DFT results

We ran HISS on the (010) surface of Ag2Al intermetallic (space group P21/m, #11) (slab thickness = 10.4 Å) (remark: doubtful) and found that its density of states within about 0.2 eV of the Fermi level is 0.233 states/eV per atom.
We ran PBEsol on RuBiO4 (space group P21/c) and found that its formation energy is -1.12 eV per atom.
When the (010) surface of Fe3Ni intermetallic (space group Immm, #71) (slab thickness = 9.8 Å) is calculated with mBEEF (remark: doubtful: it includes the strain energy of another functional's geometry), the surface energy is 2.13 J/m².
When TlAgAlF5 (space group Imm2) is calculated with vdW-DF3-opt1 (remark: doubtful: the cell and its end members may not have kept one structure), the energy of mixing from Tl2AlF5 and Ag2AlF5 in the I4mm structure is 20.12 meV/atom.
We ran r2SCAN on the (110) surface of CrRh8 (space group I4/mmm) (11.3 Å film) and found that its mean distance to the nearest neighbour is 2.581 Å, its distance between the film's outermost nuclei is 9.249 Å and its shortest distance between two atoms is 2.557 Å.
When an atomically thin sheet of nickel aluminum selenide Ni2Al2Se5 (space group P-3m1, #164) (1 layer thick) is calculated with rVV10 (remark: not the ground state; doubtful), the theoretical band gap is 0.00 eV.
When the strontium magnesium titanium oxide SrMg2Ti2O7 (space group Cm, #8) is calculated with SevenNet-l3i5 (machine-learned potential), the volume is 11.7 Å³ per atom.
We ran r2SCAN+rVV10 on Ag substituting for Zn in ZnSbI (space group C2/c) (1 in 10) and found that its substitution energy is 0.84 eV.
We ran PBEsol on Ga substituting for Zn in MgZnSn (space group Cmc21) (1 in 8) (remark: doubtful: it relaxed to a cell whose proportions differ from the given one's by over 8%) and found that its density of states within about 0.4 eV of the Fermi level is 0.297 states/eV per atom.
When the potassium silver chloride KAgCl3 (space group C2/c, #15) is calculated with PBEsol, the shear modulus (Hill average) is 5.81 GPa, the Young's modulus (Hill average) is 15.37 GPa, the Poisson's ratio (Hill average) is 0.322, the longitudinal speed of sound in a polycrystal is 2.700 km/s, the transverse speed of sound in a polycrystal is 1.384 km/s and the elastic Debye temperature is 152.5 K.
We ran HISS+SOC on the (100) surface of LaPtInGa2 intermetallic (space group P4/nmm, #129) (slab thickness = 8.8 Å) and found that its work function is 4.08 eV.
When a Xe_i⁰ center in zirconium sulfide Zr2S3 (space group P-31c, #163) (40-atom supercell) is calculated with r2SCAN, the density of states within about 0.4 eV of the Fermi level is 0.484 states/eV per atom.